First-principles data

Calculations on the gas-phase reaction CH3CH(CH3)NCHCHNC(CH2)CH3 → CH3C(CH2)NCHCHNH + CH3CHCH2 with CCSD(T)//PBE0-D3(BJ) (remark: not checked against measurements) yield a ΔrH(298 K) of 92.5 kJ/mol.

With r2SCAN-D4/SMD//B3LYP-D4, we obtain for Si–O bond cleavage in Si(OH)F2-OSiH3 (a cluster model of SiO2) by F⁻ in aqueous solution (3 further explicit waters, etchant at 1 mol/L, associative path) (remark: this method missed its lab check) a largest free energy barrier at 25 °C measured from the reactants or any preceding minimum of 57.9 kJ/mol and a log10(k_Eyring/s⁻¹) per bond at 25 °C with 1 mol/L etchant of 2.7.

Calculations on N_O in magnesium monoxide in Fm-3m, cubic (charge -1, no free-carrier scattering, 1e20 defects/cm³) with PBEsol (partly with r2SCAN force constants) + T-matrix and Boltzmann transport (remark: the same calculation in r2SCAN missed its lab check on dopants that give free carriers; the defect's scattering is probably a little low) yield a ⟨τph-def⁻¹⟩ at 2 THz (IFC perturbation only) of 0.0083 ns⁻¹, a ⟨τph-def⁻¹⟩ at 3 THz (IFC perturbation only) of 0.13 ns⁻¹, a ⟨τph-def⁻¹⟩ at 4 THz (IFC perturbation only) of 0.76 ns⁻¹, a ⟨τph-def⁻¹⟩ at 6 THz (IFC perturbation only) of 7.3 ns⁻¹, a ⟨τph-def⁻¹⟩ at 8 THz (IFC perturbation only) of 35 ns⁻¹ and a ⟨τph-def⁻¹⟩ at 12 THz (IFC perturbation only) of 74 ns⁻¹.

Calculations on S_Si-V_Si in elemental silicon-I (net spin 1 μB at charge +1 and 0 μB at charge 0) with DFT (r2SCAN) (remark: the spin is unsure; a lower electronic state was found; the carrier changes its orbital on the way; such barriers missed their lab check, and real ones can be far lower) yield a Marcus barrier height for electron trapping at the defect with charge +1 of 0.03 eV and an activation barrier for capture of a hole at charge 0, Marcus model of 0.02 eV.

With ωB97M-V/SMD//B3LYP-D4, we obtain for the H3PO4-aided attack of water that breaks the Ge–Ge bond of the Ge cluster model GeH2(GeH3)-GeH3 in the aqueous phase (3 further explicit waters, etchant at 1 mol/L, direct path with no adduct) (remark: this method missed its lab check) an electronic energy of the pre-reaction complex with respect to the separated reactants of -27.6 kJ/mol, an electronic energy of the first transition state relative to the separated reactants (Ge-O forms and Ge-Ge breaks) of 123.9 kJ/mol, an Eel(INT, bond broken, new group on the center) − Eel(separated reactants) of 119.3 kJ/mol, an electronic energy of the hydrogen-transfer transition state (TS2) referenced to the infinitely separated reactants of 122.8 kJ/mol and a relative electronic energy of the product complex (separated reactants set to zero) of -1.2 kJ/mol.

With B3LYP-D4/C-PCM, we obtain for the third transition state in the aqueous cleavage of the Si-O bond of Si(OSiH3)F2-OSiH3 (a cluster model of SiO2) by two HF (3 further explicit waters, etchant at 1 mol/L, its parts already together, associative path; at this point: Si-O breaks) a Si–O distance to the leaving group of 2.234 angstrom and a magnitude of the imaginary frequency ν‡ of 162 cm^-1.

With optB88-vdW//rev-vdW-DF2, we obtain for the H-transfer step from adsorbed CH3C(O)CHC(CH2)O to the Ru(0001) surface, CH3C(O)CHC(CH2)O* → CH2C(O)CHC(CH2)O* + H* (remark: the same calculation in rev-vdW-DF2 missed its lab check) an activation barrier relative to the adsorbed reactant of 0.25 eV.

Calculations on the reaction P-O + H2 → P-H + H-O of one molecule with one P-O bond in P-doped amorphous SiO2 (PSG) with eight Si atoms for every P atom (simulation cell Si32P4O74) (at one 1.55 Å bond picked for a low transition state, with the attacked P bonded to 4 O, and the leaving O to 1 P and 1 Si at an angle of 147° to the bond) with rev-vdW-DF2 on r2SCAN+rVV10 geometries (remark: barely checked against measurements; the glass is a bond-switching model; probably about 0.2 eV too low, to judge by coupled cluster on molecules; the highest of 2 saddles; the H passes by way of another atom; a higher saddle may lie on the way) yield a reaction barrier measured from the free molecule and the empty glass of 2.04 eV and a ΔE‡ relative to the molecule's lowest minimum beside the bond of 2.03 eV.

With CCSD(T)//ωB97X-D3(BJ), we obtain for dissociative ionization of gaseous SiH3(CF3) by electron impact to give rearranged SiH2(CF3)⁺, neutral H and 2 outgoing electrons (remark: not checked against measurements) a thermochemical threshold at 0 K of 10.61 eV.

With PBEsol + Landauer transport, we obtain for the (105)[010] symmetric tilt GB in C11b-structure WSi2 (remark: the same calculation in r2SCAN missed its lab check on pure metals' clean boundaries; sensitive to the cell, as the crystal has few channels) an areal resistance of 6.50 fΩ m², a ⟨R⟩, average electron reflection probability of 52.2 % and an area-normalized Landauer conductance of 0.08035 ×10¹⁵ S/m².

With DFT (r2SCAN), we obtain for an O atom (bonded to 2 In and 1 Ga; to 3 In and 1 Ga without the defect; 3.66 Å from the defect) at interstitial H (charge +1; as a hydroxyl; nearest metals Zn at 2.4 Å, In at 2.7 Å, In at 2.9 Å, In at 2.9 Å and In at 2.9 Å) in amorphous 5:1:3 indium-gallium-zinc oxide (remark: not checked against measurements; a learned potential made the glass; includes a lasting rearrangement of the glass; without the cell's charged background, about 0.2 eV higher per unit of positive charge; with the core hole its sign may differ) an initial-state O 1s core-level shift (CLS) from the mean O binding energy in the defect-free film of -0.86 eV and an O 1s binding energy shift without final-state effects, relative to the same atom in the absence of the defect of -0.63 eV.

With ωB97M-V//ωB97X-D3(BJ), we obtain for the gas-phase dissociative ionization e⁻ + ZrCl3(NHMe) → ZrCl2(NHMe) + Cl⁺ + 2 e⁻ (remark: not checked against measurements) a thermochemical threshold at 0 K of 17.98 eV.